First-principles data

## F-43m InSb(111)A on top of Pnma Ca2Ge(001)
r2SCAN+rVV10 with HSE06 band edges results
valence band offset ΔEv (positive if lower in the substrate): -0.256 eV
conduction band offset ΔEc (positive if lower in the substrate): -0.862 eV

## I4/m Ba2CaWO6(001) on top of F-43m GaAs(100), coincidence cell 2
r2SCAN+rVV10 with HSE06 band edges results
valence band offset ΔEv (positive if lower in the substrate): -2.93 eV
conduction band offset ΔEc (positive if lower in the substrate): 0.00987 eV

## F-43m ScPdSb(110) on top of Fm-3m BaF2(110)
r2SCAN+rVV10 with HSE06 band edges results
valence band offset ΔEv (positive if lower in the substrate): 6.08 eV
conduction band offset ΔEc (positive if lower in the substrate): -2.36 eV

## P63/mmc Na3P(10-11) on top of I-42d CuGaS2(101)
r2SCAN+rVV10 with HSE06 band edges results
valence band offset ΔEv (positive if lower in the substrate): 1.05 eV
conduction band offset ΔEc (positive if lower in the substrate): 0.0265 eV

## Pm-3m Ca3PN(110) on top of Pm-3m SrTiO3(100), coincidence cell 2
r2SCAN+rVV10 with HSE06 band edges results
valence band offset ΔEv (positive if lower in the substrate): 2.81 eV
conduction band offset ΔEc (positive if lower in the substrate): 1.10 eV

## Fm-3m Li2S(110) on top of F-43m GaAs(110)
r2SCAN+rVV10 with HSE06 band edges results
valence band offset ΔEv (positive if lower in the substrate): -2.28 eV
conduction band offset ΔEc (positive if lower in the substrate): 0.738 eV

## F-43m InAs(110) on top of Fm-3m Na2Se(111)
r2SCAN+rVV10 with HSE06 band edges results
valence band offset ΔEv (positive if lower in the substrate): 0.867 eV
conduction band offset ΔEc (positive if lower in the substrate): -1.79 eV

## P-3m1 PtS2(0001) on top of I41/a ZrGeO4(112)
r2SCAN+rVV10 with HSE06 band edges results
valence band offset ΔEv (positive if lower in the substrate): 2.79 eV
conduction band offset ΔEc (positive if lower in the substrate): -1.83 eV

## P63mc ZnO(10-10) on top of I4/mmm Ca2ZnN2(110)
r2SCAN+rVV10 with HSE06 band edges results
valence band offset ΔEv (positive if lower in the substrate): -0.820 eV
conduction band offset ΔEc (positive if lower in the substrate): 0.103 eV

## F-43m InAs(110) on top of Pca21 HfO2(110)
r2SCAN+rVV10 with HSE06 band edges results
valence band offset ΔEv (positive if lower in the substrate): 3.14 eV
conduction band offset ΔEc (positive if lower in the substrate): -2.61 eV

## R-3m RbSmSe2(10-11) on top of Pna21 ZnGeN2(100)
r2SCAN+rVV10 with HSE06 band edges results
remark: 4f levels left out
valence band offset ΔEv (positive if lower in the substrate): 1.15 eV
conduction band offset ΔEc (positive if lower in the substrate): 0.393 eV

## R-3m KPrS2(10-14) on P4mm BaTiO3(210)
r2SCAN+rVV10 with HSE06 band edges results
remark: 4f levels left out
valence band offset ΔEv (positive if lower in the substrate): 0.898 eV
conduction band offset ΔEc (positive if lower in the substrate): 0.690 eV

## F-43m ScPtSb(110) on top of I4/mmm Sr2ZnN2(001)
r2SCAN+rVV10 with HSE06 band edges results
valence band offset ΔEv (positive if lower in the substrate): 0.759 eV
conduction band offset ΔEc (positive if lower in the substrate): -0.0847 eV

## P4/nmm Bi2OS2(001) on top of Fm-3m CaS(100)
r2SCAN+rVV10 with HSE06 band edges results
valence band offset ΔEv (positive if lower in the substrate): 0.540 eV
conduction band offset ΔEc (positive if lower in the substrate): -1.92 eV

## I-42d CuAlSe2(110) on top of Pm-3m TlCl(110), coincidence cell 2
r2SCAN+rVV10 with HSE06 band edges results
valence band offset ΔEv (positive if lower in the substrate): 1.31 eV
conduction band offset ΔEc (positive if lower in the substrate): 1.35 eV

## P-6m2 GaSe(0001) on top of I41/amd ScPO4(100)
r2SCAN+rVV10 with HSE06 band edges results
valence band offset ΔEv (positive if lower in the substrate): 3.63 eV
conduction band offset ΔEc (positive if lower in the substrate): -1.30 eV